Simulation summary

## MgHf2O5 (space group Cmcm)
r²SCAN results
remark: doubtful
hole conductivity effective mass (directional harmonic mean): 1.050 m_e

## orthorhombic Ba3CaS4 (space group Cmmm, No. 65)
r²SCAN results
hole conductivity effective mass (directional harmonic mean): 0.596 m_e
polycrystalline shear modulus in the Voigt-Reuss-Hill approximation: 27.98 GPa
Hill-averaged Young's modulus: 70.15 GPa
VRH Poisson's ratio: 0.254
speed of sound (longitudinal, polycrystalline): 4.645 km/s
polycrystalline transverse sound velocity: 2.668 km/s

## tetragonal Pb3Sn2S3Se2 (space group I4mm, No. 107)
WC results
remark: doubtful: the gap is so narrow that the bands may be inverted
hole conductivity effective mass (directional harmonic mean): 0.174 m_e

## YMn3AlGa3O12 (space group R-3)
r²SCAN results
remark: not the ground state
hole conductivity effective mass (directional harmonic mean): 3.716 m_e
polycrystalline shear modulus in the Voigt-Reuss-Hill approximation: 117.4 GPa
Hill-averaged Young's modulus: 299.8 GPa
largest single-site spin moment (m_max): 3.466 μB
formation energy referenced to the Im-3 phases of YMn3Al4O12 and YMn3Ga4O12: 2.731 meV atom⁻¹
VRH Poisson's ratio: 0.277

## orthorhombic CsRbNa2SeS (space group Imm2, No. 44)
r²SCAN results
hole conductivity effective mass (directional harmonic mean): 1.276 m_e
formation energy referenced to the P4mm phases of CsRbNa2S2 and CsRbNa2Se2: 3.903 meV atom⁻¹

## orthorhombic Rb3Li2I5 (space group Immm, No. 71)
PBEsol results
hole conductivity effective mass (directional harmonic mean): 0.823 m_e
polycrystalline shear modulus in the Voigt-Reuss-Hill approximation: 7.43 GPa
Hill-averaged Young's modulus: 19.03 GPa
VRH Poisson's ratio: 0.280
speed of sound (longitudinal, polycrystalline): 2.442 km/s

## cubic B4AsP3 (space group P-43m, No. 215)
PBEsol results
hole conductivity effective mass (directional harmonic mean): 0.274 m_e
polycrystalline shear modulus in the Voigt-Reuss-Hill approximation: 153.1 GPa
Hill-averaged Young's modulus: 349.2 GPa
largest normal-mode wavenumber at the simulation cell's Brillouin-zone center: 783.0 cm-1
formation energy referenced to the F-43m phases of BP and BAs: 11.75 meV atom⁻¹
VRH Poisson's ratio: 0.141

## RbAuSeS2 (space group C2/c)
LDA results
hole conductivity effective mass (directional harmonic mean): 1.212 m_e

## rhombohedral Ag2TeI6 (space group R-3, No. 148)
LDA results
hole conductivity effective mass (directional harmonic mean): 0.776 m_e

## orthorhombic Al3PAsSb (space group C2221, No. 20)
r2SCAN+D3(BJ) results
hole conductivity effective mass (directional harmonic mean): 0.331 m_e

## tetragonal Mg2Cd3Se2Te3 (space group I-4m2, No. 119)
r2SCAN+D4 results
hole conductivity effective mass (directional harmonic mean): 0.350 m_e

## trigonal SrMg2Sb2O8 (space group P-3, No. 147)
optB88-vdW results
remark: doubtful
hole conductivity effective mass (directional harmonic mean): 6.668 m_e